| formula | space group | system | theory | remark | result | experiment |
|---|---|---|---|---|---|---|
| ZnTe | R3m | - | DFT-PBE | - | enthalpy of formation -0.5 eV/atom | ZnTe (cubic, F-43m): formation enthalpy = -120 kJ/mol |
| ScBi2SbS6 | R3m | - | PBE+D3(BJ) | - | average volume per atom 24 Å3/atom | - |
| rock-salt TiN | Fm-3m | -0.75% uniaxial strain along [111] | GFN1-xTB (tight binding) | - | energy relative to the unstrained structure 0.295 meV per atom; σ_uniaxial (tensile > 0) -2.006 GPa | - |
| SnPb2S3 | I4/mmm | - | PET-OMAD-S (machine-learned potential) | - | average volume per atom 25 Å3/atom | - |
| α-cristobalite GeO2 | - | - | DFT-PBEsol | doubtful | C11 42.08 GPa | - |
| GaAlNP | P3m1 | +2% uniaxial deformation along [0001] | DFT (LDA) | without LO-TO splitting | highest optical phonon frequency at Γ 536 cm-1 | - |
| KCuH2O2 | Pm | - | SevenNet-0 (machine-learned potential) | - | bulk modulus B0 22 GPa | - |
| InAlNSb | Pmm2 | - | DFT-PBE | - | density of states within about 0.2 eV of the Fermi energy 0.310 states/eV per atom; shear modulus (VRH average) 24.53 GPa; VRH Young's modulus 65.72 GPa | - |
| ordered Cd0.75Hg0.25Te | P3m1 | - | Stillinger-Weber (force field) | - | lowest optical-branch frequency at the BZ center (negative for an imaginary mode) 31.56 cm-1 | - |
| Sn2FeTaO6 | P4/mmm | - | PET-OMat-S (machine-learned potential) | - | lowest optical-branch frequency at the BZ center (negative for an imaginary mode) -164.8 cm-1 | - |
| InGa4P2Bi3 | R3m | - | r²SCAN+rVV10 | doubtful: it includes the strain energy of another functional's geometry | enthalpy of formation -0.1 eV/atom | - |
| Ba2FeNbO6 | P4/mmm | under biaxial strain of +3% in the (001) plane | LDA+U | not the ground state | density of states within about 0.2 eV of the Fermi energy 0.049 states/eV per atom; spin polarisation of the electronic states near the Fermi level 49.91 %; largest atomic spin magnetic moment 4.238 μ_B; energy relative to the unstrained structure 23.52 meV per atom; average of the two in-plane principal stresses (tension taken as positive) 9.347 GPa | - |